Calculated properties

bare monoclinic ZrO2(-111), ligand transfer O* + CF4 → O-CF3* + F*, which hands F to a top Zr atom (originally bonded to 6 O), 1.33 nm² cell; r2SCAN+rVV10; F-Zr distance at the transition state (a bond that the reaction forms): 2.10 Å; C-O distance at the transition state (a bond that the reaction forms): 2.01 Å; C-F distance at the transition state (a bond that the reaction breaks): 1.87 Å; lower bound on the transition state's imaginary frequency: 380 cm-1